Calculated properties

Calculations on Sr (111) deposited on CaF2 (111) with r2SCAN+rVV10 (remark: this method failed a lab check: a work of adhesion's change between two substrates) yield a work of separation of 0.28 J m⁻², a work of adhesion (limited to the metal's work of cohesion) of 0.28 J m⁻² and an angle of contact of 110 °.

Calculations on Ruddlesden-Popper Ca3Ti2O7 (100) deposited on zinc-blende BeTe (100) with r2SCAN+rVV10 yield a work of separation of 1.64 J m⁻², a minimum distance across the interface d_min of 1.50 angstrom and an interfacial dipole of -3.55 eV.

Calculations on orthorhombic AlGaN2 (010) [wurtzite (10-10)] deposited on tetragonal ZnF2 (110) with r2SCAN+rVV10 yield a work of separation of 1.49 J m⁻², a minimum distance across the interface d_min of 1.89 angstrom and an interfacial dipole of -1.29 eV.

With r2SCAN+rVV10, we obtain for orthorhombic Ca2SiO4 (100) deposited on monoclinic ZnV2O6 (001) a work of separation of 1.31 J m⁻², a minimum distance across the interface d_min of 1.82 angstrom and an interfacial dipole of -2.32 eV.

With r2SCAN+rVV10, we obtain for orthorhombic PtSi (011) deposited on cubic LaB6 (111) a work of separation of 1.82 J m⁻², a minimum distance across the interface d_min of 1.99 angstrom and a CPD of 1.12 eV.

Calculations on R-3 Ba2BiSbO6(10-14) on Fd-3m MgRh2O4(110) with r2SCAN+rVV10 yield a work of separation of 2.22 J m⁻², a minimum distance across the interface d_min of 2.00 angstrom and an interfacial dipole of -0.52 eV.

Calculations on tetragonal PdHg (110) deposited on tetragonal AlGaAs2 (100) [zincblende (110)] with r2SCAN+rVV10 (remark: this method failed a lab check: work of separation) yield a work of separation of 1.24 J m⁻².

Calculations on tetragonal NbP (103) deposited on rhombohedral YOF (0001) with r2SCAN+rVV10 (remark: this method failed a lab check: work of separation) yield a work of separation of 0.49 J m⁻².

Calculations on NiAs-type RhTe (10-10) deposited on rhombohedral InF3 (01-12) with r2SCAN+rVV10 (remark: this method failed a lab check: work of separation) yield a work of separation of 0.34 J m⁻².

Calculations on cubic Sr3SnO (110) deposited on trigonal HfTe2 (0001) with r2SCAN+rVV10 yield a work of separation of 0.86 J m⁻², a minimum distance across the interface d_min of 3.17 angstrom and a CPD of -2.96 eV.

Calculations on P-4m2 AlGaAs2(112) [zincblende (110)] on I-42d ZnSnP2(110), fit 3 with r2SCAN+rVV10 yield a work of separation of 1.89 J m⁻², a closest atomic contact across the interface of 2.35 angstrom and an interfacial dipole of -0.06 eV.

Calculations on cubic Ni3Ge (100) deposited on rhombohedral LaCuO3 (01-12) with r2SCAN+rVV10 yield a work of separation of 4.10 J m⁻², a minimum distance across the interface d_min of 1.86 angstrom and a CPD of -1.18 eV.

With r2SCAN+rVV10, we obtain for I4/mmm Ca4P2O(001) on P42/mnm SnO2(100) a work of separation of 0.99 J m⁻², a minimum distance across the interface d_min of 2.28 angstrom and an interfacial dipole of -2.06 eV.

Calculations on tetragonal YSi2 (001) deposited on orthorhombic BiInO3 (100) with r2SCAN+rVV10 (remark: this method failed a lab check: work of separation) yield a work of separation of 1.52 J m⁻².

With r2SCAN+rVV10, we obtain for Nb (110) deposited on NaCl (110) (remark: this method failed a lab check: a work of adhesion's change between two substrates) a work of separation of 0.71 J m⁻², a work of adhesion (limited to the metal's work of cohesion) of 0.71 J m⁻² and an angle of contact of 135 °.

Calculations on Cr (110) deposited on Mo2C (110) with r2SCAN+rVV10 yield a work of separation of 3.75 J m⁻², a work of adhesion (limited to the metal's work of cohesion) of 3.75 J m⁻² and an equilibrium interfacial distance d0 of 1.83 angstrom.

Calculations on C15 ZrW2 (111) deposited on orthorhombic Ag2SeO4 (001) with r2SCAN+rVV10 (remark: this method failed a lab check: work of separation) yield a work of separation of 6.39 J m⁻².

Calculations on hexagonal GaS (0001) deposited on cubic ScN (100) with r2SCAN+rVV10 yield a work of separation of 0.46 J m⁻², a minimum distance across the interface d_min of 2.95 angstrom and an interfacial dipole of 0.09 eV.

Calculations on rock-salt MgO (100) deposited on hexagonal MoTe2 (0001) with r2SCAN+rVV10 yield a work of separation of 0.42 J m⁻², a minimum distance across the interface d_min of 3.25 angstrom and an interfacial dipole of -0.01 eV.

With r2SCAN+rVV10, we obtain for the 3R-MoS2 bilayer (remark: this method failed a lab check: work of separation) a work of separation of 0.342 J m⁻².

With r2SCAN+rVV10, we obtain for monoclinic ZrTe3 (001) deposited on rhombohedral B (11-20) (remark: this method failed a lab check: work of separation) a work of separation of 1.26 J m⁻².

Calculations on P42/mnm SnO2(100) on Fm-3m AgBr(110) with r2SCAN+rVV10 yield a work of separation of 0.83 J m⁻², a minimum distance across the interface d_min of 2.27 angstrom and an interfacial dipole of 0.63 eV.

With r2SCAN+rVV10, we obtain for P42/mnm SnO2(100) on Cmc21 Rb2Se3(110) a work of separation of 0.55 J m⁻², a minimum distance across the interface d_min of 2.66 angstrom and an interfacial dipole of 2.22 eV.

Calculations on fluorite-type NiSi2 (110) deposited on wolframite InNbO4 (110) with r2SCAN+rVV10 (remark: this method failed a lab check: work of separation) yield a work of separation of 1.42 J m⁻².